Computed values

PBE0 predicts that ferruccite (sodium borofluoride) in Cmcm (3 GPa) has a calculated band gap of 11.54 eV. LDA predicts that InGa3BAs5 in Cm (remark: doubtful: it includes the strain energy of another functional's geometry) has a ΔH_f of -0.16 eV per atom. r2SCAN predicts that Pd₃Se₂ in R32 has a density of states within about 0.2 eV of the Fermi energy of 0.370 states/eV per atom, a Drude plasma energy ħω_p averaged over directions of 3.405 eV, an ω_p (basal plane) of 3.358 eV, a bare c-axis plasma frequency ω_p,c of 3.499 eV, a direction-averaged ρλ of 21.78 10⁻¹⁶ Ω m² and an in-plane ρλ product of 21.74 10⁻¹⁶ Ω m². HISS gives ScBiS2 in C2/c a density of states within about 0.2 eV of the Fermi energy of 0.113 states/eV per atom. WC gives Ni2In-type dicobalt germanide a ΔH_f of -0.10 eV per atom. PBEsol predicts that TaNb₃Mo₃Al in R3 has a K_0 of 212 GPa. PET-OMat-S (machine-learned potential) gives SrMg₃Pd₂ in P6/mmm a K_0 of 51 GPa. PBEsol gives TiNbGe in Pmmn a K_0 of 154 GPa.